Relaxed structures from a DFT study of Mn in place of Ti paired with a vacancy of O at the head-to-tail 90° domain wall on (101) in tetragonal PbTiO3

They can include metastable forms and reference structures, such as a clean host or a free molecule. Learned potentials proposed many of the starting structures, and made any amorphous part.

The defect with the wall at one place (MnO155Pb52Ti51, net moment 3 μB), relaxed in r2SCAN+rVV10:
259
Lattice="5.7218 7.7498 0 -5.7218 7.7498 0 3.3436 -0.0001 37.0891" pbc="T T T"
O -4.204 5.813 0.394
O 1.518 5.813 0.395
O -4.204 9.688 0.394
O 1.518 9.688 0.394
O -1.336 1.938 0.454
O -1.336 5.813 0.454
O -1.336 9.688 0.454
O -1.336 13.563 0.454
O 0.115 3.876 1.821
O 0.115 7.75 1.821
O 5.837 7.751 1.821
O 0.115 11.625 1.821
Ti -0.08 1.938 2.07
Ti -0.081 5.813 2.07
Ti -0.08 9.688 2.07
Ti -0.08 13.563 2.07
Pb 2.68 3.875 2.196
Pb -3.041 7.75 2.197
Pb 2.68 7.75 2.196
Pb 2.68 11.625 2.197
O 1.462 1.938 3.254
O -1.397 5.813 3.27
O 1.461 5.813 3.254
O 4.325 5.813 3.27
O -1.397 9.688 3.27
O 1.462 9.688 3.254
O 4.325 9.687 3.27
O 1.462 13.563 3.253
O 2.773 3.875 4.675
O -2.949 7.75 4.675
O 2.773 7.75 4.675
O 2.773 11.625 4.675
Ti -3.205 5.812 4.935
Ti 2.514 5.812 4.935
Ti -3.207 9.688 4.936
Ti 2.515 9.687 4.936
Pb -0.464 3.875 5.044
Pb -0.465 7.749 5.044
Pb 5.257 7.75 5.041
Pb -0.465 11.624 5.041
O 1.21 1.937 6.119
O -1.645 5.812 6.116
O 1.21 5.813 6.119
O 4.076 5.812 6.115
O -1.645 9.687 6.116
O 1.21 9.688 6.119
O 4.077 9.688 6.116
O 1.21 13.562 6.118
O -0.344 3.874 7.545
O 5.377 7.75 7.542
O -0.344 7.751 7.545
O -0.344 11.625 7.542
Ti -0.611 1.936 7.798
Ti -0.61 5.812 7.8
Ti -0.611 9.689 7.798
Ti -0.614 13.562 7.795
Pb 2.129 3.879 7.915
Pb 2.129 7.746 7.915
Pb -3.592 7.751 7.903
Pb 2.13 11.623 7.903
O 0.963 1.937 8.972
O -1.912 5.812 8.986
O 0.963 5.812 8.973
O 3.81 5.812 8.985
O -1.914 9.684 8.986
O 0.963 9.688 8.972
O 3.808 9.69 8.986
O 0.962 13.562 8.969
O 2.258 3.873 10.408
O -3.462 7.747 10.399
O 2.258 7.751 10.408
O 2.26 11.627 10.399
Ti 1.992 13.562 10.644
Ti 2.012 1.93 10.651
Ti 2.002 5.812 10.668
Ti 2.012 9.694 10.651
Pb -0.975 3.859 10.762
Pb 4.742 7.738 10.787
Pb -0.975 7.765 10.762
Pb -0.98 11.636 10.787
O 0.698 1.95 11.84
O -2.159 5.812 11.844
O 0.686 5.812 11.843
O 3.562 5.812 11.845
O -2.153 9.683 11.837
O 0.698 9.675 11.84
O 3.569 9.692 11.837
O 0.687 13.562 11.829
O -0.829 3.885 13.25
O -0.829 7.739 13.25
O 4.865 7.754 13.259
O -0.857 11.62 13.26
Ti -1.096 5.813 13.472
Ti -1.047 9.687 13.532
Ti 4.675 9.688 13.532
Pb 1.71 3.788 13.55
Ti 4.653 5.813 13.554
Pb -4.033 7.733 13.638
Pb 1.71 7.838 13.55
Pb 1.688 11.643 13.638
O 0.492 1.957 14.662
O -2.399 5.812 14.695
O 0.513 5.812 14.67
O 3.328 5.813 14.748
O -2.402 9.68 14.707
O 0.492 9.667 14.662
O 3.32 9.694 14.706
O 0.473 13.562 14.682
O 1.9 3.889 16.109
Ti 1.698 5.814 16.114
O -3.865 7.748 16.08
O 1.9 7.736 16.11
O 1.857 11.627 16.08
Ti 1.942 1.954 16.358
Ti 1.942 9.673 16.358
Ti 1.947 13.563 16.374
Pb -0.95 3.807 16.529
Pb 4.861 7.732 16.522
Pb -0.95 7.821 16.529
Pb -0.864 11.646 16.523
O 0.446 1.923 17.507
O -2.375 5.813 17.518
O 0.514 5.812 17.524
O -2.381 9.696 17.505
O 0.446 9.703 17.507
O 3.34 9.68 17.505
O 0.501 13.563 17.588
O -0.849 3.87 18.924
O 4.863 7.729 18.949
O -0.849 7.756 18.924
O -0.858 11.647 18.95
Mn 5.029 5.813 19.148
Ti -0.633 5.813 19.215
Ti -0.666 9.689 19.231
Ti 5.056 9.688 19.231
Pb 2.338 3.874 19.336
Pb 2.338 7.754 19.336
Pb -3.515 7.654 19.388
Pb 2.206 11.723 19.388
O 0.674 1.927 20.379
O -2.13 5.813 20.398
O 0.701 5.813 20.372
O 3.549 5.813 20.355
O -2.191 9.711 20.387
O 0.674 9.699 20.38
O 3.531 9.665 20.387
O 0.874 13.563 20.497
O 2.202 3.883 21.776
O 2.202 7.744 21.776
O -3.475 7.774 21.829
O 2.247 11.603 21.829
Ti 2.463 5.814 22.035
Ti 2.422 13.563 22.049
Ti 2.463 1.95 22.077
Pb 5.449 7.695 22.141
Ti 2.462 9.677 22.077
Pb -0.273 11.682 22.141
Pb -0.31 3.888 22.192
Pb -0.31 7.739 22.192
O 0.896 1.948 23.238
O -1.952 5.813 23.241
O 0.9 5.813 23.229
O 3.773 5.814 23.219
O 0.897 9.679 23.238
O -1.953 9.711 23.258
O 3.769 9.666 23.258
O 0.911 13.563 23.278
O -0.433 3.875 24.654
O 5.299 7.744 24.664
O -0.433 7.752 24.654
O -0.422 11.633 24.664
Ti -0.18 5.814 24.906
Ti 5.551 5.814 24.939
Ti -0.172 9.702 24.905
Ti 5.55 9.676 24.905
Pb 2.804 3.874 25.033
Pb -2.911 7.744 25.024
Pb 2.804 7.753 25.033
Pb 2.81 11.633 25.024
O 1.125 1.94 26.1
O -1.746 5.814 26.093
O 1.121 5.814 26.098
O 3.973 5.814 26.095
O -1.746 9.691 26.093
O 1.125 9.687 26.1
O 3.976 9.686 26.093
O 1.129 13.564 26.129
O 2.658 3.877 27.516
O -3.059 7.752 27.52
O 2.658 7.75 27.516
O 2.662 11.625 27.52
Ti 2.919 1.938 27.767
Ti 2.914 5.814 27.775
Ti 2.919 9.69 27.767
Ti 2.914 13.564 27.772
Pb 0.174 3.875 27.881
Pb 0.175 7.753 27.881
Pb 5.899 7.755 27.89
Pb 0.177 11.622 27.89
O 1.344 1.94 28.95
O 1.343 5.814 28.949
O 1.344 9.687 28.95
O -1.504 5.814 28.96
O 4.216 5.814 28.962
O -1.504 9.69 28.96
O 4.218 9.687 28.96
O 1.347 13.564 28.957
O 0.029 3.876 30.374
O 0.029 7.751 30.374
O 5.752 7.752 30.377
O 0.03 11.626 30.377
Ti 0.285 5.814 30.627
Ti 6.009 5.814 30.63
Ti 0.287 9.687 30.628
Ti 6.009 9.69 30.628
Pb 3.269 3.876 30.742
Pb -2.453 7.751 30.74
Pb 3.269 7.752 30.742
Pb 3.269 11.626 30.74
O 1.59 1.94 31.816
O -1.288 5.814 31.807
O 1.588 5.814 31.815
O 4.434 5.814 31.808
O -1.287 9.688 31.807
O 1.59 9.687 31.816
O 4.435 9.689 31.807
O 1.589 13.563 31.82
O 3.12 3.876 33.232
O -2.602 7.751 33.232
O 3.12 7.751 33.232
O 3.12 11.626 33.232
Ti 3.366 1.938 33.485
Ti 3.366 5.814 33.485
Ti 3.366 9.688 33.485
Ti 3.365 13.563 33.485
Pb 0.634 3.876 33.593
Pb 0.634 7.75 33.593
Pb 6.356 7.751 33.593
Pb 0.634 11.625 33.593
O 1.798 1.939 34.66
O -1.048 5.813 34.677
O 1.797 5.813 34.66
O 4.674 5.813 34.678
O -1.048 9.688 34.678
O 1.798 9.688 34.66
O 4.674 9.688 34.678
O 1.798 13.563 34.661
O 0.47 3.876 36.07
O 0.47 7.751 36.07
O 6.192 7.751 36.071
O 0.47 11.626 36.071
Ti 0.654 5.813 36.341
Ti 6.376 5.813 36.341
Ti 0.654 9.688 36.341
Ti 6.376 9.688 36.341
Pb 3.64 3.875 36.421
Pb -2.082 7.75 36.42
Pb 3.64 7.75 36.42
Pb 3.64 11.625 36.42

The defect with the wall at one place (MnO155Pb52Ti51, net moment 3 μB), relaxed in r2SCAN+rVV10:
259
Lattice="5.7218 7.7498 0 -5.7218 7.7498 0 3.1135 -0.0001 37.0891" pbc="T T T"
O 1.307 1.938 0.393
O 1.307 5.813 0.393
O 1.307 9.688 0.393
O 1.307 13.563 0.393
O -1.546 5.813 0.452
O 4.175 5.813 0.453
O -1.546 9.688 0.453
O 4.175 9.688 0.453
O -0.095 3.875 1.82
O -0.095 7.751 1.82
O 5.627 7.75 1.821
O -0.094 11.625 1.82
Ti -0.292 1.938 2.068
Ti -0.292 5.813 2.067
Ti -0.292 9.688 2.068
Ti -0.291 13.563 2.068
Pb 2.467 3.875 2.193
Pb -3.254 7.751 2.194
Pb 2.467 7.75 2.193
Pb 2.468 11.625 2.194
O 1.252 1.938 3.253
O -1.607 5.813 3.268
O 1.251 5.813 3.253
O 4.116 5.813 3.269
O -1.606 9.689 3.269
O 1.252 9.688 3.253
O 4.115 9.687 3.269
O 1.252 13.563 3.252
O 2.565 3.876 4.674
O -3.156 7.751 4.674
O 2.565 7.75 4.674
O 2.566 11.625 4.674
Ti -3.413 5.813 4.932
Ti 2.306 5.813 4.933
Ti -3.414 9.688 4.933
Ti 2.308 9.688 4.933
Pb -0.673 3.875 5.04
Pb -0.672 7.751 5.04
Pb 5.049 7.751 5.038
Pb -0.673 11.625 5.038
O 1.004 1.937 6.119
O -1.851 5.813 6.112
O 1.003 5.813 6.118
O 3.869 5.813 6.115
O -1.852 9.688 6.115
O 1.004 9.689 6.119
O 3.87 9.688 6.115
O 1.004 13.563 6.117
O -0.548 3.875 7.542
O -0.548 7.751 7.542
O 5.174 7.75 7.542
O -0.548 11.625 7.542
Ti -0.814 5.813 7.794
Ti 4.904 5.813 7.792
Ti -0.815 9.69 7.795
Ti 4.907 9.686 7.795
Pb 1.925 3.878 7.912
Pb 1.925 7.748 7.912
Pb -3.796 7.752 7.902
Pb 1.926 11.624 7.902
O 0.759 1.94 8.972
O -2.116 5.813 8.98
O 0.76 5.813 8.971
O 3.609 5.813 8.987
O -2.116 9.686 8.985
O 0.759 9.686 8.972
O 3.606 9.689 8.985
O 0.758 13.563 8.967
O 2.058 3.876 10.407
O -3.665 7.751 10.398
O 2.058 7.75 10.407
O 2.056 11.625 10.398
Ti 1.783 13.563 10.642
Ti 1.802 1.933 10.651
Ti 1.794 5.813 10.662
Ti 1.802 9.693 10.651
Pb -1.183 3.862 10.758
Pb 4.534 7.739 10.788
Pb -1.184 7.764 10.758
Pb -1.188 11.637 10.788
O 0.496 1.951 11.843
O -2.365 5.813 11.825
O 0.482 5.813 11.836
O -2.355 9.69 11.837
O 0.496 9.675 11.843
O 3.366 9.686 11.837
O 0.486 13.563 11.833
O 3.358 5.813 11.852
O -1.051 3.882 13.249
O -1.051 7.744 13.249
O 4.66 7.752 13.274
O -1.062 11.623 13.275
Ti -1.34 5.813 13.471
Ti -1.288 9.684 13.528
Ti 4.434 9.692 13.527
Pb 1.462 3.806 13.571
Ti 4.408 5.813 13.559
Pb -4.28 7.733 13.646
Pb 1.462 7.82 13.571
Pb 1.441 11.644 13.646
O 0.28 1.969 14.684
O -2.636 5.813 14.676
O 0.254 5.813 14.671
O 3.087 5.813 14.742
O -2.617 9.695 14.701
O 0.281 9.656 14.685
O 3.106 9.681 14.701
O 0.252 13.563 14.702
O 1.657 3.906 16.136
O 1.658 7.72 16.138
O -4.118 7.753 16.095
O 1.604 11.623 16.095
Ti 1.338 5.813 16.176
Ti 1.499 1.947 16.376
Ti 1.498 9.68 16.376
Ti 1.486 13.563 16.394
Pb -1.483 7.777 16.514
Pb 4.29 7.773 16.506
Pb -1.432 11.606 16.508
Pb 4.238 11.6 16.514
O 0.102 1.924 17.538
O -2.737 5.813 17.507
O 0.155 5.812 17.544
O -2.724 9.705 17.496
O 0.102 9.702 17.538
O 2.998 9.671 17.496
O 0.133 13.563 17.618
O 4.425 3.9 18.944
O 4.423 7.726 18.943
O -1.272 7.756 18.927
O 4.45 11.62 18.927
Mn 4.59 5.814 19.136
Ti -1.074 5.813 19.212
Ti -1.116 9.685 19.223
Ti 4.606 9.692 19.223
Pb 1.883 3.862 19.344
Pb 1.882 7.765 19.344
Pb -3.967 7.652 19.389
Pb 1.754 11.724 19.389
O 3.101 5.813 20.336
O 3.091 1.957 20.388
O -2.568 5.813 20.398
O 0.258 5.813 20.38
O 0.226 9.706 20.382
O 3.091 9.669 20.388
O 5.947 9.669 20.382
O 0.43 13.564 20.492
O 1.761 3.88 21.775
O 1.761 7.746 21.775
O 7.527 7.772 21.829
O 1.804 11.605 21.829
Ti 2.022 5.813 22.026
Ti 2.022 1.947 22.078
Pb 5.009 7.696 22.134
Ti 2.022 9.68 22.078
Pb -0.713 11.679 22.135
Ti 1.987 13.563 22.05
Pb -0.746 3.886 22.186
Pb -0.747 7.739 22.186
O 0.463 5.813 23.228
O 3.332 5.813 23.208
O 0.457 9.68 23.238
O 6.179 9.696 23.238
O 3.331 13.563 23.242
O 3.329 1.96 23.258
O 6.194 5.813 23.276
O 3.328 9.667 23.258
O 4.857 3.883 24.663
O 4.856 7.744 24.663
O -0.874 7.752 24.654
O 4.848 11.624 24.654
Ti -0.619 5.813 24.902
Ti 5.112 5.813 24.935
Ti -0.613 9.701 24.903
Ti 5.109 9.675 24.903
Pb 2.364 3.875 25.03
Pb -3.351 7.744 25.024
Pb 2.364 7.751 25.029
Pb 2.371 11.632 25.024
O 3.534 1.941 26.091
O 0.679 5.813 26.097
O 3.53 5.813 26.091
O 6.408 5.813 26.128
O 0.682 9.687 26.1
O 3.534 9.685 26.091
O 6.404 9.689 26.1
O 3.534 13.563 26.092
O 2.215 3.877 27.514
O 2.215 7.749 27.514
O 7.942 7.752 27.519
O 2.22 11.624 27.519
Ti 2.477 1.937 27.765
Ti 2.472 5.813 27.771
Ti 2.477 9.689 27.765
Ti 2.473 13.563 27.77
Pb -0.268 3.874 27.878
Pb -0.267 7.752 27.878
Pb 5.457 7.754 27.887
Pb -0.265 11.622 27.887
O 0.9 5.813 28.947
O 0.901 9.687 28.948
O 6.623 9.689 28.948
O 3.775 1.94 28.958
O 3.773 5.813 28.959
O 6.627 5.813 28.956
O 3.775 9.686 28.958
O 3.775 13.563 28.959
O 5.309 3.875 30.375
O -0.415 7.75 30.372
O 5.309 7.751 30.375
O 5.307 11.626 30.372
Ti -0.158 5.813 30.624
Ti 5.567 5.813 30.628
Ti -0.155 9.687 30.625
Ti 5.566 9.689 30.625
Pb 2.827 3.875 30.738
Pb -2.895 7.751 30.737
Pb 2.827 7.751 30.738
Pb 2.827 11.625 30.737
O 3.992 1.938 31.806
O 1.145 5.813 31.813
O 3.991 5.813 31.806
O 6.868 5.813 31.819
O 1.147 9.686 31.815
O 3.992 9.688 31.806
O 6.868 9.689 31.815
O 3.991 13.563 31.805
O 2.678 3.876 33.231
O 2.678 7.75 33.231
O 8.399 7.751 33.231
O 2.678 11.625 33.231
Ti 2.924 1.938 33.483
Ti 2.924 5.813 33.483
Ti 2.924 9.688 33.483
Ti 2.923 13.563 33.483
Pb 0.193 3.876 33.59
Pb 0.193 7.75 33.59
Pb 5.914 7.751 33.59
Pb 0.193 11.625 33.59
O 4.232 1.938 34.677
O 1.355 5.813 34.658
O 4.232 5.813 34.677
O 7.078 5.813 34.66
O 1.356 9.688 34.659
O 4.232 9.688 34.676
O 7.077 9.688 34.659
O 4.231 13.563 34.676
O 5.75 3.875 36.069
O 0.028 7.75 36.069
O 5.75 7.75 36.069
O 5.75 11.625 36.069
Ti 0.213 5.813 36.338
Ti 5.935 5.813 36.339
Ti 0.213 9.688 36.339
Ti 5.935 9.688 36.339
Pb 3.198 3.875 36.417
Pb -2.524 7.75 36.417
Pb 3.198 7.75 36.417
Pb 3.198 11.625 36.417

The defect with the wall at one place (MnO155Pb52Ti51, net moment 3 μB), relaxed in r2SCAN+rVV10:
259
Lattice="5.7218 7.7498 0 -5.7218 7.7498 0 2.8701 -0.0001 37.0891" pbc="T T T"
O 1.323 1.938 0.392
O 1.322 5.813 0.392
O 1.323 9.688 0.392
O 1.323 13.563 0.391
O -1.531 5.813 0.45
O 4.191 5.813 0.451
O -1.531 9.688 0.451
O 4.191 9.688 0.451
O -0.08 3.876 1.819
O -0.08 7.751 1.818
O 5.643 7.751 1.819
O -0.079 11.626 1.819
Ti -0.276 1.938 2.067
Ti -0.276 5.813 2.066
Ti -0.276 9.688 2.067
Ti -0.276 13.563 2.067
Pb 2.483 3.876 2.193
Pb -3.238 7.751 2.193
Pb 2.483 7.751 2.193
Pb 2.484 11.625 2.193
O 1.267 1.938 3.252
O -1.592 5.813 3.266
O 1.266 5.813 3.251
O 4.131 5.813 3.268
O -1.591 9.689 3.267
O 1.267 9.688 3.252
O 4.13 9.687 3.267
O 1.267 13.563 3.251
O 2.58 3.876 4.672
O -3.142 7.751 4.672
O 2.58 7.75 4.672
O 2.58 11.625 4.672
Ti -3.399 5.813 4.931
Ti 2.321 5.813 4.932
Ti -3.4 9.688 4.933
Ti 2.322 9.688 4.933
Pb -0.657 3.875 5.04
Pb -0.657 7.751 5.039
Pb 5.063 7.751 5.038
Pb -0.658 11.625 5.038
O 1.018 1.937 6.118
O -1.836 5.813 6.109
O 1.016 5.813 6.117
O 3.883 5.813 6.114
O -1.837 9.689 6.113
O 1.018 9.689 6.118
O 3.884 9.687 6.113
O 1.019 13.563 6.116
O -0.535 3.875 7.539
O -0.535 7.752 7.539
O 5.188 7.75 7.54
O -0.534 11.626 7.54
Ti -0.801 1.936 7.794
Ti -0.8 5.813 7.791
Ti -0.801 9.69 7.794
Ti -0.804 13.563 7.792
Pb 1.94 3.877 7.912
Pb 1.94 7.749 7.912
Pb -3.781 7.752 7.903
Pb 1.941 11.624 7.903
O 0.771 1.941 8.973
O -2.103 5.813 8.975
O 0.773 5.813 8.97
O 3.623 5.813 8.987
O -2.102 9.688 8.982
O 0.771 9.685 8.973
O 3.62 9.688 8.982
O 0.771 13.563 8.967
O 2.073 3.876 10.405
O 2.073 7.75 10.405
O -3.651 7.752 10.397
O 2.071 11.624 10.397
Ti 1.797 13.563 10.642
Ti 1.813 1.934 10.652
Ti 1.807 5.813 10.659
Ti 1.813 9.692 10.652
Pb -1.171 3.863 10.757
Pb 4.548 7.739 10.789
Pb -1.17 7.763 10.757
Pb -1.174 11.637 10.789
O 0.513 1.95 11.847
O -2.348 5.813 11.813
O 0.498 5.813 11.834
O -2.34 9.694 11.834
O 0.514 9.676 11.847
O 3.382 9.682 11.834
O 0.507 13.563 11.839
O 3.374 5.813 11.851
O -1.045 3.879 13.246
O -1.045 7.747 13.246
O 4.673 7.751 13.279
O -1.049 11.625 13.279
Ti -1.347 5.813 13.472
Ti -1.296 9.684 13.525
Ti 4.426 9.692 13.525
Pb 1.447 3.816 13.585
Ti 4.398 5.813 13.56
Pb 1.447 7.81 13.585
Pb -4.292 7.73 13.657
Pb 1.43 11.645 13.657
O 0.282 1.972 14.696
O -2.64 5.813 14.666
O 0.239 5.813 14.668
O 3.079 5.813 14.733
O -2.612 9.698 14.698
O 0.282 9.654 14.697
O 3.11 9.678 14.698
O 0.25 13.563 14.718
O -4.15 7.749 16.118
O 1.572 11.627 16.118
O 1.627 3.91 16.161
Ti 1.253 5.813 16.216
O 1.627 7.716 16.161
Ti 1.386 1.941 16.397
Ti 1.386 9.685 16.397
Ti 1.369 13.563 16.422
Pb -1.617 7.766 16.521
Pb 4.136 7.78 16.51
Pb -1.586 11.597 16.511
Pb 4.105 11.61 16.521
O -2.805 5.813 17.529
O -2.78 9.703 17.514
O 2.941 9.672 17.514
O 0.039 1.917 17.559
O 0.085 5.812 17.561
O 0.039 9.709 17.559
O 0.04 13.563 17.642
O -1.388 3.864 18.935
O -1.387 7.761 18.935
O 4.288 3.909 18.953
O 4.288 7.716 18.952
Mn 4.361 5.813 19.126
Ti -1.34 5.813 19.225
Ti -1.372 9.689 19.233
Ti 4.35 9.687 19.233
Pb 1.555 3.878 19.345
Pb 1.555 7.749 19.345
Pb 7.148 7.67 19.391
Pb 1.426 11.706 19.391
O 2.876 5.813 20.312
O 2.905 1.957 20.409
O 0.067 5.813 20.369
O 0.036 9.721 20.376
O 2.905 9.668 20.409
O 5.758 9.655 20.375
O 2.976 13.563 20.425
O 0.252 13.563 20.475
O 1.524 3.877 21.766
O 1.523 7.749 21.767
O 7.296 7.77 21.828
O 1.575 11.606 21.828
Ti 1.768 5.813 22.003
Ti 1.76 1.943 22.071
Pb 4.726 7.718 22.148
Ti 1.76 9.683 22.071
Pb -0.995 11.658 22.149
Ti 1.726 13.563 22.052
Pb -1.018 3.896 22.176
Pb -1.018 7.731 22.176
O 0.217 5.813 23.218
O 3.084 5.813 23.19
O 0.206 9.684 23.234
O 5.928 9.692 23.234
O 3.089 13.563 23.243
O 3.075 1.967 23.253
O 5.948 5.813 23.271
O 3.075 9.659 23.253
O -1.121 7.754 24.647
O 4.6 11.623 24.647
O 4.607 3.883 24.652
O 4.607 7.743 24.652
Ti -0.868 5.813 24.891
Ti 4.863 5.813 24.928
Ti -0.864 9.697 24.902
Ti 4.858 9.679 24.901
Pb 2.111 3.877 25.022
Pb -3.601 7.742 25.018
Pb 2.111 7.75 25.022
Pb 2.121 11.634 25.018
O 3.288 1.943 26.087
O 0.431 5.813 26.087
O 3.284 5.813 26.083
O 6.161 5.813 26.12
O 0.435 9.687 26.095
O 3.288 9.684 26.087
O 6.157 9.689 26.094
O 3.289 13.563 26.087
O 1.973 3.877 27.508
O 1.973 7.749 27.508
O 7.7 7.752 27.515
O 1.978 11.624 27.515
Ti 2.236 1.938 27.762
Ti 2.232 5.813 27.766
Ti 2.236 9.688 27.762
Ti 2.234 13.563 27.766
Pb -0.508 3.876 27.875
Pb -0.508 7.751 27.875
Pb 5.217 7.755 27.885
Pb -0.505 11.622 27.885
O 0.661 5.813 28.942
O 0.662 9.687 28.944
O 6.384 9.69 28.944
O 3.535 1.941 28.954
O 3.534 5.813 28.953
O 6.388 5.813 28.951
O 3.535 9.685 28.954
O 3.536 13.563 28.955
O 5.074 3.875 30.372
O -0.65 7.75 30.369
O 5.074 7.751 30.372
O 5.072 11.626 30.369
Ti -0.392 5.813 30.622
Ti 5.334 5.813 30.626
Ti -0.389 9.687 30.623
Ti 5.333 9.69 30.623
Pb 2.594 3.875 30.737
Pb -3.128 7.751 30.735
Pb 2.594 7.751 30.737
Pb 2.594 11.625 30.735
O 3.759 1.938 31.803
O 0.912 5.813 31.81
O 3.758 5.813 31.803
O 6.635 5.813 31.815
O 0.914 9.686 31.811
O 3.759 9.688 31.803
O 6.636 9.69 31.811
O 3.758 13.563 31.802
O 2.447 3.876 33.228
O 2.447 7.75 33.228
O 8.169 7.751 33.229
O 2.447 11.625 33.229
Ti 2.694 1.938 33.481
Ti 2.694 5.813 33.481
Ti 2.694 9.688 33.481
Ti 2.693 13.563 33.481
Pb -0.037 3.876 33.589
Pb -0.037 7.75 33.589
Pb 5.684 7.751 33.589
Pb -0.037 11.625 33.589
O 4.003 1.938 34.674
O 1.126 5.813 34.656
O 4.003 5.813 34.674
O 6.848 5.813 34.657
O 1.126 9.688 34.657
O 4.002 9.688 34.674
O 6.848 9.688 34.657
O 4.002 13.563 34.673
O 5.522 3.876 36.068
O -0.2 7.75 36.067
O 5.522 7.751 36.068
O 5.522 11.626 36.067
Ti -0.015 5.813 36.337
Ti 5.707 5.813 36.338
Ti -0.015 9.688 36.337
Ti 5.707 9.688 36.337
Pb 2.97 3.875 36.417
Pb -2.752 7.75 36.417
Pb 2.97 7.751 36.417
Pb 2.97 11.626 36.417
